Simulation summary

Within vdW-DF2, Zr6CuGa2 [P-62m] is found to have a N(E) within ~0.4 eV of E<sub>F</sub> of 1.198 states/eV per atom.
The (100) surface of orthorhombic HgZn<sub>2</sub>S<sub>3</sub> [No. 44] (slab thickness = 3.9 Å) was studied in HSE06, where its mean NN distance equals 2.297 Å, its height difference between the highest and lowest nuclei in the film equals 2.265 Å and its closest atom–atom distance equals 2.258 Å.
Within HSE06, monoclinic ordered FeAsSb<sub>0.5</sub>P<sub>0.5</sub> [No. 12] (remark: doubtful: it includes the strain energy of another functional's geometry) is found to have a formation enthalpy of 0.05 eV per atom.
As<sub>Se</sub> (next to 3 Sn) in trigonal HfSnSe<sub>4</sub> [No. 164] (on 1 of 16 sublattice sites) was studied in r2SCAN+D3(BJ) (remark: doubtful: the moment doesn't fit the electron count, so bands are partly filled on this k-mesh), where its calculated maximum gap around the Fermi energy equals 0.411 eV and its calculated energy gap between occupied and unoccupied states equals 0.000 eV.